DFT results

With DFT (r2SCAN), we obtain for orthorhombic ordered Sr0.5Ca0.5Cd (Amm2) a calculated density of 4.471 g/cm^3, a mean nearest-neighbor separation of 3.183 angstrom, a lattice parameter a of 4.913 angstrom, a unit-cell edge length b of 4.349 angstrom, a c of 12.26 angstrom and a mean first-shell distance ⟨R⟩ for the Cd site of 3.265 angstrom.
Calculations on monoclinic ordered CuIn0.5Ga0.5O2 (C2/m) with DFT (r2SCAN) yield a calculated density of 6.354 g/cm^3, a mean nearest-neighbor separation of 1.896 angstrom, a lattice parameter a of 11.62 angstrom, a unit-cell edge length b of 3.127 angstrom, a c of 5.465 angstrom and an interaxial angle β in the conventional cell of 98.52 degrees.
With DFT (r2SCAN), we obtain for La2InFeO6 (R-3) (remark: not the ground state) a calculated density of 6.890 g/cm^3, a mean nearest-neighbor separation of 2.100 angstrom, a lattice parameter a of 5.759 angstrom, a c of 13.71 angstrom and a ⟨d⟩ from the In site to its 6 NNs of 2.145 angstrom.
Calculations on In5AlN5As (P3m1) with DFT (r2SCAN) yield a calculated density of 6.303 g/cm^3, a mean nearest-neighbor separation of 2.131 angstrom, a lattice parameter a of 3.537 angstrom, a c of 18.14 angstrom and a ⟨d⟩ from the N site to its 4 NNs of 2.142 angstrom.
With DFT (PBEsol), we obtain for triclinic CsYIn2I2Br4 (P1) a calculated density of 4.454 g/cm^3, a mean nearest-neighbor separation of 2.967 angstrom, a lattice parameter a of 7.252 angstrom, a unit-cell edge length b of 7.812 angstrom, a c of 7.931 angstrom and an average Br nearest-neighbor distance of 2.761 angstrom.
Calculations on ZnHgIn2F10 (P-1) with hybrid DFT (HSE06) yield a calculated density of 5.323 g/cm^3, a mean nearest-neighbor separation of 2.049 angstrom, a lattice parameter a of 5.289 angstrom, a unit-cell edge length b of 5.810 angstrom, a c of 8.022 angstrom and an average bond length from Zn to its 6 closest atoms of 2.055 angstrom.
With DFT (PBEsol), we obtain for orthorhombic Ba2Au3Pb (Pmm2) a calculated density of 10.38 g/cm^3, a mean nearest-neighbor separation of 2.995 angstrom, a lattice parameter a of 4.112 angstrom, a unit-cell edge length b of 4.927 angstrom, a c of 8.471 angstrom and a ⟨d⟩ from the Pb site to its 3 NNs of 2.837 angstrom.
With DFT (r2SCAN), we obtain for rhombohedral SrSbH (R3m) a calculated density of 4.363 g/cm^3, a mean nearest-neighbor separation of 2.136 angstrom, a lattice parameter a of 5.050 angstrom, a c of 10.88 angstrom and a mean first-shell distance ⟨R⟩ for the Sb site of 1.746 angstrom.